Calculated properties

| compound | space group | system | experimental value | method | calculated band gap [eV] |
|---|---|---|---|---|---|
| trigonal mercury(II) selenide (HgSe) | #154 | - | HgSe (F-43m): band gap = 0.0 eV (zero-gap material) | DFT (PBEsol) | 1.15 |
| trigonal GaIn₃N₄ | #156 | uniaxial [0001] strain of +1.6%, laterally clamped | - | DFT (PBE) | 0.00 |
| hexagonal NbScP₂Cl₂ | #187 | - | - | MS2 | 0.00 |
| FeSbTe4 | P2/m | - | - | DFT (PBE) | 0.00 |
| monoclinic GeSi₅N₈ | #6 | (010) in-plane biaxial strain of +0.8% | - | GFN1-xTB (tight binding) | 3.70 |
| rhombohedral GeSi₄ | #160 | - | Si0.8Ge0.2 (alloy, amorphous): optical gap = 1.62 eV (film, hydrogenated (a-Si1-xGex:H), glow discharge) | mBJ | 1.18 |
| YAlO3 | R32 | +1% biaxial strain in the (0001) plane | - | HSE06@PBE | 5.78 |
| CsMn2B2 | I4/mmm | on the lattice of CsMn2P2 | - | DFT (PBE) | 0.00 |
| cubic strontium tin oxide | #221 | - | SrSnO3 (perovskite, Pnma): optical gap = 4.06 eV | DFT-LDA | 1.19 |
| AlBNP | P-6m2 | - | - | PBE+D3 | 0.38 |
| CdZnO2 | Cm | Cm order with 61% unlike pairs | - | LAK | 0.56 |
| trigonal VWHfC₃ | #156 | - | - | DFT (PBE) | 0.00 |
| monoclinic SnTi₃Na₈O₁₂ | #5 | - | - | DFT (PBEsol) | 2.98 |
| V4ZrCN4 | R3m | at 7.5 GPa | - | SCAN | 0.00 |
| L12 Ag₃Mg | - | - | - | DFT (r2SCAN) | 0.00 |
| Cu6AlGa | Pmm2 | on the lattice of Cu6AlSn | - | optB88-vdW | 0.00 |